DFT results

[r2SCAN+rVV10 with HSE06 band edges] 2H-WS₂ in P6₃/mmc, No. 194, interstitial Ru atom (Ruᵢ) (remark: a lower state may be missing; a charge may not be stable): highest thermodynamically stable charge state = 2 e, lowest value of q among the stable charge states = -2 e
[DFT-HSE06] GeSi3 in P-4m2, interstitial Cu, an ordered alloy (remark: a lower state may be missing; this method missed its lab check): highest thermodynamically stable charge state = 1 e, lowest value of q among the stable charge states = 0.00 e
[DFT-HSE06] 2H-MoSe₂, interstitial As atom (Asᵢ) (remark: a lower state may be missing; a charge may not be stable; a further charge may be stable; this method missed its lab check): highest thermodynamically stable charge state = 3 e
[DFT-HSE06] cubic Y₂O₃ in Ia3̄, No. 206, interstitial B atom (Bᵢ) (remark: a lower state may be missing; a further charge may be stable; this method missed its lab check): highest thermodynamically stable charge state = 3 e, lowest value of q among the stable charge states = -1 e
[r2SCAN+rVV10 with HSE06 band edges] zincblende AlSb, interstitial Ni atom (Niᵢ) (remark: a lower state may be missing): highest thermodynamically stable charge state = 1 e
[r2SCAN with HSE06 band edges] B3 AlP, interstitial O atom (Oᵢ) (remark: a further charge may be stable; a lower state may be missing): highest thermodynamically stable charge state = 0.00 e, lowest value of q among the stable charge states = -2 e
[DFT-HSE06] CdI2-type HfS₂, Sc-on-Hf substitution (Sc(Hf)) (remark: not checked against measurements): highest thermodynamically stable charge state = 0.00 e, lowest value of q among the stable charge states = -1 e
[r2SCAN+rVV10 with HSE06 band edges] orthorhombic Sb₂Se₃ in Pnma, No. 62, P-on-Sb substitution (P(Sb)), on the 4c site with 6 Se neighbours at a mean 2.95 Å (remark: a charge may not be stable; a further charge may be stable): highest thermodynamically stable charge state = 2 e, lowest value of q among the stable charge states = -2 e
[DD-RSH-CAM] 3R-MoS₂ in R3m, No. 160, Ta-on-Mo substitution (Ta(Mo)) (remark: this method missed its lab check): highest thermodynamically stable charge state = 0.00 e, lowest value of q among the stable charge states = -1 e
[r2SCAN with HSE06 band edges] ordered In₀.₁₂₅Al₀.₈₇₅N in Cm, No. 8, Ca-on-Al substitution (Ca(Al)), an ordered alloy, on the 2a site with 4 N neighbours at a mean 1.91 Å (remark: a further charge may be stable; this method missed its lab check): highest thermodynamically stable charge state = 0.00 e, lowest value of q among the stable charge states = -1 e
[DD-RSH-CAM] α-Ga₂O₃ in R3̄c, No. 167, H-on-O substitution (H(O)) (remark: this method missed its lab check): highest thermodynamically stable charge state = 1 e, lowest value of q among the stable charge states = 0.00 e
[DD-RSH-CAM] B-Ta2O5 in C2/c, interstitial Zn (remark: a lower state may be missing; a further charge may be stable; this method missed its lab check): highest thermodynamically stable charge state = 2 e, lowest value of q among the stable charge states = 0.00 e